Simulation summary

Crystal, Space group, Method, Formation energy [eV atom⁻¹]
WFeIr2, #123, GGA-PBEsol, -0.2
TlGaAl3O8, Cm, r²SCAN, -2.3
Ti6Nb3FeRu2, #65, GGA-PBEsol, -0.3
RePt3, #194, r²SCAN, 0.0